First-principles data

Crystal & Symmetry & System & Theory & Remark & Result \\
\hline
Cu & Fm-3m & Cu vacancy at the 1/2⟨110⟩ 60° dislocation, Burgers vector 1/2⟨110⟩, line along ⟨110⟩, glide plane (111), one defect per 7.6 Å of line & PBEsol & the same calculation in r2SCAN missed its lab check & defect–dislocation binding energy, positive for attraction 0.34 eV \\
non-crystalline In-Zn oxide of metal composition In:Zn = 5:1 & - & In atom (bonded to 5 O; 3.91 Å from the defect) at interstitial H (charge +1; as a hydroxyl; nearest metals Zn at 2.2 Å, In at 2.5 Å, In at 2.5 Å, Zn at 2.7 Å and In at 2.8 Å) & r²SCAN & such values missed their lab check, which had only other elements; a learned potential made the glass & ¹¹⁵In C_Q -186 MHz; electric-field-gradient (EFG) asymmetry η 0.63 \\
amorphous multicomponent oxide with In, Ga and Zn cations in a mole ratio of 1:3:2 & - & O atom (bonded to 2 Ga and 1 Zn; 2.63 Å from the defect) at an O vacancy (charge +2; the missing O was bonded to 2 In, 1 Ga and 1 Zn; nearest metals In at 2.1 Å, Ga at 2.2 Å, Zn at 2.5 Å, Zn at 3.6 Å and In at 3.6 Å) & HSE06 on r²SCAN geometries & such values missed their lab check; a learned potential made the glass & ¹⁷O QCC (C_Q) -3.13 MHz \\
amorphous multicomponent oxide with In, Ga and Zn cations in a mole ratio of 3:1:2 & - & H atom (neighbours Zn at 1.72 Å (which has 3 O), Ga at 1.73 Å (4 O); nearest O at 2.50 and 2.65 Å) at an O vacancy holding two H (charge 0; as two H on metals; the missing O was bonded to 1 In, 1 Ga and 2 Zn; nearest metals Zn at 1.9 Å, Ga at 1.9 Å, Zn at 2.2 Å, In at 2.8 Å and Ga at 3.4 Å) & LAK on r²SCAN geometries & such values missed their lab check, which had only other elements; a learned potential made the glass & ²H quadrupole coupling constant C_Q 0.061 MHz; electric-field-gradient (EFG) asymmetry η 0.42 \\
the reactant complex of the gas-phase reaction Al(CH3CH(CH3)O)(CH3)2 + Si(NH2)(OSiH3)3 → Al(NHSi(OSiH3)3)(CH3CH(CH3)O)(CH3) + CH4 & - & singlet; second reactant: a molecular model of an amino group on oxide; surface modeled: silicon oxynitride & PBE0-D3(BJ)//ωB97X-D3(BJ) & not checked against measurements & enthalpy at 298 K with respect to the infinitely separated reactants -111.4 kJ/mol \\
zinc-blende Ge$_{0.5}$Si$_{0.5}$ & - & interstitial As atom, with the pure elements as reservoirs & rev-vdW-DF2 with HSE06 band edges & a lower state may be missing; not checked against measurements & midgap formation energy 3.63 eV; most stable charge state with the Fermi level at midgap 1 e \\
tungsten at the coincidence-lattice interface of iridium (111) with the titanium-terminated (111) face of TiN & - & one solute atom per 1.02 nm², matched at 16:13 surface cells, rotated by 13.9°, TiN strained by 0.8% and 0.8% & r²SCAN & this method missed its lab check; an idealized interface, with no sites tried inside the TiN; the conductor would break within itself first & Rice-Wang change in work of separation per solute atom, solute on the Ir fracture surface (negative if embrittling) -0.51 eV; solute-induced change in work of separation, with the solute on the Ir side after fracture -0.08 J/m² \\
amorphous InGaZnO$_{4}$ & - & O atom (bonded to 2 In and 2 Zn; 3.02 Å from the defect) at interstitial H (charge -1; as H on metal; nearest metals Zn at 1.6 Å, Ga at 1.8 Å, Ga at 2.7 Å, In at 3.1 Å and Ga at 3.3 Å) & r²SCAN & not checked against measurements; a learned potential made the glass; usually not the lowest form at this charge; without the cell's charged background, about 0.2 eV higher per unit of positive charge; with the core hole its sign may differ & initial-state contribution to the O 1s binding energy shift from the average over O atoms in the defect-free film 0.40 eV; initial-state contribution to the O 1s binding energy shift, referenced to the same atom with no defect present -0.05 eV \\
surface vacancy V_Al on L1_2-structured Al$_{3}$Zr(111) with a mixed Al–Zr top layer & - & ideal cut & r²SCAN & this method missed its lab check on pure metals' adatoms & energy barrier to migration 1.23 eV; Arrhenius activation energy for diffusion (formation + migration), stoichiometric material at 300 °C 2.99 eV \\
clean (100)-oriented TiN surface & - & inhibitor layer of ethanol (bound by EtOH → C2H5O* + ½ H2), 1.78 nm² cell & RPBE//r²SCAN+rVV10 & r2SCAN+rVV10 missed its lab check on layers' densities and losses & saturation packing density, limited by available sites or by a loss of over 0.9 eV in energy gain relative to the first molecule 6.7 molecules per nm² \\
an isolated pair of neutral Ba and La atoms & - & lowest electronic state found, classical scattering by the repulsive part of the potential, by centre-of-mass energy & scalar-relativistic PBE0 & not checked against measurements & momentum transfer cross-section σ$_{mt}$ at a collision energy of 100 eV 6.72 Å²; momentum transfer cross-section σ$_{mt}$ at a collision energy of 300 eV 4.09 Å²; momentum transfer cross-section σ$_{mt}$ at a collision energy of 1000 eV 2.17 Å²; momentum transfer cross-section σ$_{mt}$ at a collision energy of 3000 eV 1.15 Å² \\
the gas-phase dissociative ionization e⁻ + Ru(chd)(CO)2 → Ru(chd)(CO)⁺ + CO + 2 e⁻ & - & chd: 1,3-cyclohexadiene & PBE0-D3(BJ)//ωB97X-D3(BJ) & not checked against measurements & thermodynamic threshold (T = 0 K) 8.67 eV \\
clean InP(110) & - & reaction Mg(C5H5)2(g) → MgC5H5* + C5H5* (dissociative adsorption; MgC5H5 goes to the P atom and C5H5 to the In atom) at two bonded surface atoms (bare In and bare P), 1.47 nm² cell & ωB97M-V//r²SCAN+rVV10 & r2SCAN+rVV10 missed its lab check on barriers; a higher saddle may lie on the way; the saddle covers only part of the step; the saddle may be that of another motion & activation barrier relative to the adsorbed state 1.01 eV; TS energy vs. separated reactants -0.28 eV; reverse barrier (from the adsorbed state) 0.77 eV; overall kinetic barrier (largest cumulative energy climb between any state and a later one) 1.01 eV \\
C-type yttrium oxide & - & Y-site Ru, on the 8a site with 6 O neighbours at a mean 2.28 Å, in the growth that favours it most, with chemical potentials relative to the elements of 0 eV for Ru and -6.8 eV for Y & r²SCAN with HSE06 band edges & not checked against measurements & formation energy (charge +2, Fermi level at VBM) -3.60 eV; formation energy (charge +1, Fermi level at VBM) -1.47 eV; formation energy (charge 0, Fermi level at VBM) 1.59 eV; formation energy (charge -1, Fermi level at VBM) 5.47 eV; formation energy (charge -2, Fermi level at VBM) 10.70 eV; formation energy (charge -3, Fermi level at VBM) 15.77 eV \\
α-alumina & R$\bar{3}$c, No. 167 & Al-site Cd, net spin 1 μB at charge 0 and 0 μB at charge -1 & HSE06 & the carrier changes its orbital on the way; such barriers missed their lab check, and real ones can be far lower & E$_{b}$ (Marcus), hole capture, q = -1 0.05 eV \\
amorphous multicomponent oxide with In, Ga and Zn cations in a mole ratio of 10:1:1 & - & O atom (bonded to 4 In; 2.77 Å from the defect) at interstitial H (charge -1; as H on metal; nearest metals In at 1.8 Å, In at 2.1 Å, In at 2.8 Å, In at 2.8 Å and In at 2.8 Å) & LAK on r²SCAN geometries & such values missed their lab check; a learned potential made the glass; usually not the lowest form at this charge & ¹⁷O QCC (C_Q) -1.36 MHz \\